Calculated properties

amorphous multicomponent oxide with In, Ga and Zn cations in a mole ratio of 5:1:3, In atom (bonded to 6 O at 2.16 to 2.37 Å), defect-free, quenched sample 1 | r2SCAN with semicore states (remark: such values missed their lab check, which had only other elements; a learned potential made the glass) | ¹¹⁵In C_Q: -165 MHz
amorphous InGaZnO4 of low density (5.53 g/cm³), In atom (bonded to 5 O; to 6 O without the defect; 2.30 Å from the defect) at an O vacancy (charge 0; the missing O was bonded to 3 In; nearest metals In at 1.8 Å, In at 2.3 Å, In at 2.3 Å, Ga at 3.6 Å and Zn at 3.6 Å) | r2SCAN (remark: such values missed their lab check, which had only other elements; a learned potential made the glass) | ¹¹⁵In C_Q: -239 MHz | η (EFG): 0.45
a-InGaO (In:Ga = 3:1), In atom (bonded to 6 O; 3.70 Å from the defect) at an O vacancy (charge +2; the missing O was bonded to 3 In; nearest metals In at 2.2 Å, In at 2.3 Å, In at 2.3 Å, In at 3.6 Å and In at 3.6 Å) | LAK on r2SCAN geometries (remark: such values missed their lab check, which had only other elements; a learned potential made the glass) | ¹¹⁵In C_Q: 179 MHz
amorphous multicomponent oxide with In, Ga and Zn cations in a mole ratio of 1:3:2, In atom (bonded to 5 O; 2.92 Å from the defect) at an O vacancy (charge +2; the missing O was bonded to 1 In, 1 Ga and 1 Zn; nearest metals Zn at 2.4 Å, In at 2.9 Å, Ga at 3.2 Å, Ga at 3.3 Å and Ga at 3.4 Å) | r2SCAN (remark: such values missed their lab check, which had only other elements; a learned potential made the glass) | ¹¹⁵In C_Q: 448 MHz | η (EFG): 0.32
amorphous multicomponent oxide with In, Ga and Zn cations in a mole ratio of 1:1:2, In atom (bonded to 5 O at 2.06 to 2.17 Å), defect-free, quenched sample 2 | r2SCAN with semicore states (remark: such values missed their lab check, which had only other elements; a learned potential made the glass; the sign means little, as η is near 1) | ¹¹⁵In C_Q: -147 MHz
amorphous multicomponent oxide with In, Ga and Zn cations in a mole ratio of 10:1:1, In atom (neighbours O at 2.10, 2.11, 2.15, 2.27 and 2.34 Å; H at 1.89 Å; nearest metal Zn at 2.93 Å; 1.89 Å from the defect) at interstitial H (charge -1; as H on metal; nearest metals In at 1.9 Å, In at 1.9 Å, In at 2.4 Å, Zn at 2.7 Å and In at 3.0 Å) | LAK on r2SCAN geometries (remark: such values missed their lab check, which had only other elements; a learned potential made the glass; usually not the lowest form at this charge) | ¹¹⁵In C_Q: 267 MHz | η (EFG): 0.33
a-InZnO (In:Zn = 2:1), In atom (bonded to 5 O at 2.13 to 2.20 Å), defect-free, quenched sample 1 | r2SCAN with semicore states (remark: such values missed their lab check, which had only other elements; a learned potential made the glass) | ¹¹⁵In C_Q: 302 MHz
In₂O₃ with an amorphous structure, In atom (with a share of the trapped electrons; neighbours O at 2.07, 2.11 and 2.16 Å; nearest metal In at 2.80 Å; 1.76 Å from the defect) at an O vacancy (charge 0; the missing O was bonded to 4 In; nearest metals In at 1.8 Å, In at 2.0 Å, In at 2.6 Å, In at 3.0 Å and In at 3.7 Å) | LAK on r2SCAN geometries (remark: such values missed their lab check, which had only other elements; a learned potential made the glass; it may ionize in a larger cell) | ¹¹⁵In C_Q: 226 MHz | η (EFG): 0.67
amorphous multicomponent oxide with In, Ga and Zn cations in a mole ratio of 2:1:1, In atom (neighbours O at 2.04, 2.04, 2.18, 2.18 and 2.29 Å; nearest metal Zn at 2.92 Å; 2.57 Å from the defect) at interstitial H (charge +1; as a hydroxyl; nearest metals In at 2.6 Å, Ga at 2.6 Å, In at 2.7 Å, Ga at 2.8 Å and In at 2.8 Å) | HSE06 on r2SCAN geometries (remark: such values missed their lab check, which had only other elements; a learned potential made the glass) | ¹¹⁵In C_Q: -310 MHz | η (EFG): 0.61
a-InGaO (In:Ga = 2:1), In atom (bonded to 6 O; 3.07 Å from the defect) at interstitial H (charge -1; as a hydroxyl; nearest metals In at 2.4 Å, In at 2.6 Å, In at 2.7 Å, In at 2.8 Å and Ga at 3.1 Å) | r2SCAN (remark: such values missed their lab check, which had only other elements; a learned potential made the glass; metals trap two of the electrons, and in HSE06 such forms are almost never as stable as charge +1) | ¹¹⁵In C_Q: -203 MHz | η (EFG): 0.10
a-InZnO (In:Zn = 5:1), In atom (bonded to 5 O; 3.08 Å from the defect) at an O vacancy (charge 0; the missing O was bonded to 3 In; nearest metals In at 1.9 Å, In at 2.5 Å, In at 2.5 Å, In at 3.1 Å and In at 3.3 Å) | HSE06 on r2SCAN geometries (remark: such values missed their lab check, which had only other elements; a learned potential made the glass; it may ionize in a larger cell) | ¹¹⁵In C_Q: 221 MHz
amorphous multicomponent oxide with In, Ga and Zn cations in a mole ratio of 3:1:2, In atom (with a share of the trapped electrons; neighbours O at 2.11, 2.17 and 2.30 Å; nearest metal In at 2.82 Å; 3.38 Å from the defect) at interstitial H (charge -1; as a hydroxyl; nearest metals Zn at 2.2 Å, In at 2.5 Å, In at 2.7 Å, Ga at 3.3 Å and Ga at 3.3 Å) | r2SCAN (remark: such values missed their lab check, which had only other elements; a learned potential made the glass; the structure isn't a minimum in HSE06; it may ionize in a larger cell; metals trap two of the electrons, and in HSE06 such forms are almost never as stable as charge +1; includes a lasting rearrangement of the glass) | ¹¹⁵In C_Q: 331 MHz | η (EFG): 0.81
amorphous In-Ga-Zn oxide (In:Ga:Zn = 4:1:1), In atom (bonded to 5 O; 2.42 Å from the defect) at an O vacancy (charge +2; the missing O was bonded to 3 In and 1 Ga; nearest metals In at 2.2 Å, Ga at 2.2 Å, In at 2.4 Å, In at 2.7 Å and Zn at 3.0 Å) | LAK on r2SCAN geometries (remark: such values missed their lab check, which had only other elements; a learned potential made the glass; includes a lasting rearrangement of the glass) | ¹¹⁵In C_Q: 307 MHz
amorphous multicomponent oxide with In, Ga and Zn cations in a mole ratio of 3:1:1, In atom (bonded to 5 O; 3.40 Å from the defect) at an O vacancy holding one H (charge +1; as H on metal; the missing O was bonded to 2 In and 2 Zn; nearest metals Zn at 2.0 Å, In at 2.1 Å, In at 2.4 Å, Zn at 2.6 Å and Zn at 3.1 Å) | HSE06 on r2SCAN geometries (remark: such values missed their lab check, which had only other elements; a learned potential made the glass) | ¹¹⁵In C_Q: 154 MHz
amorphous In-Ga-Zn oxide (In:Ga:Zn = 2:1:2), In atom (bonded to 6 O at 2.11 to 2.26 Å), defect-free, quenched sample 4 | LAK on r2SCAN geometries (remark: such values missed their lab check, which had only other elements; a learned potential made the glass) | ¹¹⁵In C_Q: -52 MHz
amorphous multicomponent oxide with In, Ga and Zn cations in a mole ratio of 2:3:1, In atom (bonded to 6 O; 3.54 Å from the defect) at an O vacancy (charge +2; the missing O was bonded to 1 In and 2 Ga; nearest metals Ga at 2.2 Å, In at 2.3 Å, Ga at 2.4 Å, Ga at 3.4 Å and Zn at 3.5 Å) | HSE06 on r2SCAN geometries (remark: such values missed their lab check, which had only other elements; a learned potential made the glass) | ¹¹⁵In C_Q: -106 MHz